Simulation summary

Calculations on an O atom (in C8H21HfN2O2; bonded to C and Hf) of the adsorbed product of the step O-Hf(NEtMe)3* + glycol → O-Hf(NEtMe)2(OCH2CH2OH)* + HNEtMe (earlier: Hf(NEtMe)4 binds at O-H and loses NEtMe as HNEtMe) on silanol-terminated SiO$_{2}$ (α-cristobalite, (101) face) with 4.9 single ≡Si–OH sites per nm² (θ = 0.61 nm⁻²) with r2SCAN ΔSCF on r2SCAN+rVV10 geometries (remark: its lab check passed, but had no case like this; the product may have lower forms) yield a binding energy E$_{b}$ of the oxygen 1s level with respect to the vacuum level of the surface without adsorbates (calibrated to one measured line) of 536.96 eV, an oxygen 1s core-electron binding energy shift (ΔCEBE) from the same level in the substrate of -1.01 eV, a ΔBE_initial(O 1s) vs. substrate peak of -0.49 eV and a relaxation contribution to the O 1s chemical shift with respect to the substrate peak of -0.52 eV.